Q: What does DFT (r2SCAN) give for Hf$_{2}$Ta$_{2}$Rh in I4/mmm?
A: The reflectance at 450 nm is 54 %, the reflectance at 550 nm is 53 %, the reflectance at 633 nm is 56 % and the reflectance at 650 nm is 57 %.

Task: estimate the DFT (r2SCAN) result for Li$_{2}$MgSnS$_{4}$ in I$\bar{4}$.
Answer: electron DOS mass m$_{de}$ 0.48 m₀, effective density of states in the conduction band at 300 K 8.4e+18 cm^-3, energy difference between the first and second conduction bands 0.97 eV, hole effective mass m$_{h}$* 1.5 m₀, effective hole mass for density of states calculations 2.6 m₀ and effective density of states for holes at T = 300 K 1.1e+20 cm^-3

Task: estimate the DFT (r2SCAN) result for Zr$_{2}$TiNi$_{2}$Pd$_{2}$As$_{4}$ in Pm.
Answer: ⟨q$_{Bader}$⟩(Zr) 1.68 e, ⟨q$_{Bader}$⟩(Ti) 1.41 e, ⟨q$_{Bader}$⟩(Ni) -0.12 e, ⟨q$_{Bader}$⟩(Pd) -0.47 e and ⟨q$_{Bader}$⟩(As) -0.89 e

Q: What does r²SCAN+rVV10 shifted to the HSE06 gap give for Rb$_{2}$CeYS$_{4}$ in P2/m?
A: The n(0) is 1.99, the optical permittivity ε$_{opt}$ is 3.97, the refractive index at 589 nm is 2.05, the birefringence Δn at long wavelengths is 0.080, the optical anisotropy Δn (589 nm) is 0.093 and the Abbe number is 24.

Q: What does DFT (r2SCAN) give for Y$_{2}$Pd in Pnma?
A: The wavelength of the dip in reflectivity is 400 nm and the reflectivity at the dip is 37 %.

Q: What does DFT (r2SCAN) give for Zr$_{4}$Al$_{3}$ in P6/mmm?
A: The absorption cross section per particle volume (C$_{abs}$/V) for a small sphere immersed in water, 400 to 700 nm is 16 μm²/μm³ and the absorption cross section per particle volume (C$_{abs}$/V) for a small sphere immersed in water, 700 to 1350 nm is 4.1 μm²/μm³.

Task: estimate the r²SCAN+rVV10 result for K3Dy2HoS6 in C2/m (remark: 4f levels left out).
Answer: computed lowest direct bandgap 3.03 eV

Task: estimate the r²SCAN+U+rVV10 result for TlCdFe$_{2}$Cl$_{8}$ in P1.
Answer: computed lowest direct bandgap 1.88 eV and computed band-gap energy (incl. SOC) 0.96 eV

Q: What does DFT (r2SCAN) give for La2UPuN6 in P21/c?
A: The electron DOS mass m$_{de}$ is 2.6 m₀, the effective density of states in the conduction band at 300 K is 1e+20 cm^-3, the ΔE to next CB (same spin) is 0.05 eV, the E$_{CBM}$(opposite spin) − E$_{CBM}$ is 0.56 eV, the hole effective mass m$_{h}$* is 4.0 m₀ and the effective hole mass for density of states calculations is 3.9 m₀.

Q: What does DFT (r2SCAN) give for LiCoTiSe$_{3}$ in P2$_{1}$/m?
A: The Co–Se nearest-neighbor distance is 2.36 Å, the Ti–Se nearest-neighbor distance is 2.50 Å and the Li–Se nearest-neighbor distance is 2.59 Å.

Q: What does r²SCAN+rVV10 give for CeBr$_{2}$Cl$_{2}$ in P2/c?
A: The electric field gradient V$_{zz}$ at Ce is -5.41 ×10²¹ V/m², the EFG asymmetry (Ce) is 0.91, the electric field gradient V$_{zz}$ at Br is 5.32 ×10²¹ V/m², the EFG asymmetry (Br) is 0.42, the modulus of the bromine nuclear quadrupole coupling e²Qq/h is 39.7 MHz and the highest pure quadrupole resonance frequency of bromine is 20.4 MHz.

Q: What does r²SCAN+rVV10 give for C$_{11}$H$_{9}$CuN$_{2}$O$_{6}$P in P$\bar{1}$?
A: The fully spin-polarised energy range at the top of the valence band is 0.34 eV and the opposite-spin conduction band edge above the CBM is 0.25 eV.

Q: What does hybrid DFT (HSE06) give for Ba3CaSb2 in Immm?
A: The computed band-gap energy (incl. SOC) is 0.00 eV.

Q: What does r²SCAN+rVV10 give for Y5SiTe4 in I4/m?
A: The absorptive part of the interband relative permittivity at 0.5 eV is 16, the absorptive part of the interband relative permittivity at 0.75 eV is 7.1, the absorptive part of the interband relative permittivity at 1 eV is 5.2, the absorptive part of the interband relative permittivity at 1.25 eV is 3.5, the absorptive part of the interband relative permittivity at 1.5 eV is 2.8 and the absorptive part of the interband relative permittivity at 2 eV is 5.5.

Task: estimate the DFT (r2SCAN) result for Sc2Fe5C4 in Fmmm.
Answer: density of electronic states at ε$_{F}$ 0.69 per eV per atom

Task: estimate the DFT (r2SCAN) result for Y$_{4}$As$_{3}$P in Cmmm.
Answer: unscreened Drude plasma energy 1.67 eV, lowest plasmon frequency 10.87 eV, absorptance averaged over the solar spectrum in the opaque limit 63 %, fraction of daylight transmitted by a 10-nm-thick film 41 %, energy width ΔE of the hyperbolic window 0.00 eV and average interband ε₂ between 800 and 2500 nm 5.9